C8H24As6BiN2RbS12 [R-3] | r2SCAN+SOC | magnitude of the valence-band spin splitting: 0.00 meV | valence-band spin-splitting coefficient α: 0.00 eV Å | conduction-band spin splitting: 0.00 meV | conduction-band spin-splitting constant α: 0.00 eV Å
double perovskite Cs2AgAsCl6 | r2SCAN+SOC | magnitude of the valence-band spin splitting: 0.00 meV | valence-band spin-splitting coefficient α: 0.00 eV Å | conduction-band spin splitting: 0.00 meV | conduction-band spin-splitting constant α: 0.00 eV Å
rubidium tin bismuth antimonide Rb2Sn2BiSb [P3m1] | r2SCAN+SOC | magnitude of the valence-band spin splitting: 110 meV | conduction-band spin splitting: 76 meV | conduction-band spin-splitting constant α: 1.5 eV Å
C24H30N6O6S4 [P-1] | r2SCAN+SOC | magnitude of the valence-band spin splitting: 0.00 meV | valence-band spin-splitting coefficient α: 0.00 eV Å | conduction-band spin splitting: 0.00 meV | conduction-band spin-splitting constant α: 0.00 eV Å
Tl2Ge2Se5 [C2/c] | r2SCAN+SOC | magnitude of the valence-band spin splitting: 0.00 meV | valence-band spin-splitting coefficient α: 0.00 eV Å | conduction-band spin splitting: 0.00 meV | conduction-band spin-splitting constant α: 0.00 eV Å
VO2F [P1] | r2SCAN+SOC | magnitude of the valence-band spin splitting: 0.00 meV | conduction-band spin splitting: 15 meV
K4Hf5O12 [P-3m1] | r2SCAN+SOC | magnitude of the valence-band spin splitting: 0.00 meV | valence-band spin-splitting coefficient α: 0.00 eV Å | conduction-band spin splitting: 0.00 meV | conduction-band spin-splitting constant α: 0.00 eV Å
SrSb2O6 [P63/mcm] | r2SCAN+SOC | magnitude of the valence-band spin splitting: 0.00 meV | valence-band spin-splitting coefficient α: 0.00 eV Å | conduction-band spin splitting: 0.00 meV | conduction-band spin-splitting constant α: 0.00 eV Å
CuC4NH3I [P-1] | r2SCAN+SOC | magnitude of the valence-band spin splitting: 0.00 meV | valence-band spin-splitting coefficient α: 0.00 eV Å | conduction-band spin splitting: 0.00 meV | conduction-band spin-splitting constant α: 0.00 eV Å
sodium scandium rhodium oxide Na3ScRh2O6 [C2/m] | r2SCAN+SOC | magnitude of the valence-band spin splitting: 0.00 meV | valence-band spin-splitting coefficient α: 0.00 eV Å | conduction-band spin splitting: 0.00 meV | conduction-band spin-splitting constant α: 0.00 eV Å
Cs2KNbPo4 [I-42m] | r2SCAN+SOC | magnitude of the valence-band spin splitting: 13 meV | valence-band spin-splitting coefficient α: 0.30 eV Å | conduction-band spin splitting: 5 meV | conduction-band spin-splitting constant α: 0.18 eV Å
NaLa2InSe4 [P2/m] | r2SCAN+SOC | magnitude of the valence-band spin splitting: 0.00 meV | valence-band spin-splitting coefficient α: 0.00 eV Å | conduction-band spin splitting: 0.00 meV | conduction-band spin-splitting constant α: 0.00 eV Å